Simulation summary

With an optimally tuned hybrid (PBE-based), we obtain for cubic cesium potassium antimonide a tuned share of exact exchange at short range of 31.6 % and a spread of the Wannier function that it's tuned on of 4.82 Å².
With an optimally tuned hybrid (PBE-based), we obtain for Rb2Ba2BiI3 (R-3m) a tuned share of exact exchange at short range of 32.4 % and a spread of the Wannier function that it's tuned on of 6.64 Å².
Calculations on cubic NaCaSb (F-43m) with an optimally tuned hybrid (PBE-based) yield a tuned share of exact exchange at short range of 42.4 % and a spread of the Wannier function that it's tuned on of 3.54 Å².
With an optimally tuned hybrid (PBE-based), we obtain for orthorhombic TlCuHfSe3 (Cmcm) a tuned share of exact exchange at short range of 23.5 % and a spread of the Wannier function that it's tuned on of 0.72 Å².
Calculations on rhombohedral SrHgO2 (R-3m) with an optimally tuned hybrid (PBE-based) yield a tuned share of exact exchange at short range of 24.6 % and a spread of the Wannier function that it's tuned on of 1.39 Å².
Calculations on trigonal Rb3KNa2P2 (P3m1) with an optimally tuned hybrid (PBE-based) yield a tuned share of exact exchange at short range of 26.8 % and a spread of the Wannier function that it's tuned on of 4.17 Å².
With an optimally tuned hybrid (PBE-based), we obtain for tetragonal bismuth oxybromide (P4/nmm) a tuned share of exact exchange at short range of 36.5 % and a spread of the Wannier function that it's tuned on of 2.33 Å².
Calculations on monoclinic Tl2HgO2 (C2/m) with an optimally tuned hybrid (PBE-based) yield a tuned share of exact exchange at short range of 15.6 % and a spread of the Wannier function that it's tuned on of 1.65 Å².
With an optimally tuned hybrid (PBE-based), we obtain for monoclinic RbSc(SO4)2 (C2/m) a tuned share of exact exchange at short range of 40.7 % and a spread of the Wannier function that it's tuned on of 3.02 Å².